First-principles data

C1 Ge3 (P3m1), Bi substitutional on Ge (site 6 of 6), 1 out of 24; GGA-PBEsol; length of lattice vector a 3.578 Å; c-axis lattice parameter 12.54 Å; ⟨d⟩ from the doped site to its 4 NNs 2.719 Å; relative change in mean atomic volume 1.387 %
Hf5 Zr1 (P-6m2); GGA-PBEsol; mean atomic volume 21 Å³/atom
Hf1 S1 Se1, Cl substitutional on Se (site 1 of 3) in a sheet, 1 out of 9; DFT-LDA; E_vac − EF 5.3 eV
Au6 Cs4 S5 (P31m); HSE06@PBE; calculated largest gap near EF 3.119 eV; calculated E_gap (HOMO-LUMO) 3.119 eV
Ag (Fm-3m), (001) surface, 8.1 Å film; EAM (force field); surface formation energy 0.9 J/m2; vs lab value: Ag (Fm-3m): mean surface energy = 1.14 J/m²
Al3 As6 Ga1 In2 (C2/m), neutral missing In atom, vs. pure elements, 36 atoms/cell; PET-OMat-S (machine-learned potential); defect formation enthalpy ΔHf 0.9 eV
CaF2 (Fm-3m), La substituting for Ca, 1 in 8; DFT-LDA (remark: doubtful: the moment doesn't fit the electron count, so bands are partly filled on this k-mesh); net spin magnetic moment per cell 0.799 μB; largest local magnetic moment (spin contribution) 0.187 μB
C15 LaPt₂ (Fd-3m); GGA-PBEsol; mean density of states in a window of roughly ±0.4 eV centred on EF 0.492 states/eV per atom
SnSi3O8 (P2); SevenNet-l3i5 (machine-learned potential); mean atomic volume 9 Å³/atom
Mo, (111) face, d_slab = 4.5 Å; GGA-PBEsol (remark: doubtful); mean density of states in a window of roughly ±0.2 eV centred on EF 0.648 states/eV per atom
Mo1 S3 Te1 W1 (P3m1), As substitutional on Te, 1 out of 4; PBE+D3(BJ); length of lattice vector a 3.221 Å; c-axis lattice parameter 12.33 Å; ⟨d⟩ from the doped site to its 3 NNs 2.579 Å; relative change in mean atomic volume -1.687 %
B2 Co1 Fe1 (Pmn2₁), (100) face, d_slab = 9.0 Å; r²SCAN (remark: doubtful: it includes the strain energy of another functional's geometry); surface formation energy 3.1 J/m2
Br8 Li6 V1 (Fm-3m); PET-OMat-S (machine-learned potential); mean atomic volume 22 Å³/atom
Ti2C (Fd-3m), (001) surface, 8.6 Å film; DFT-LDA; surface formation energy 2.4 J/m2
Co1 Ni2, thin film exposing the (0001) face, around 12 Å thick, {111} surface in the parent cubic setting; optB88-vdW; magnetization M 1.0 μB per atom
SrTiO3 (R3m), V substituting for Ti, 25% V; r²SCAN (remark: doubtful); net spin magnetic moment per cell 1 μB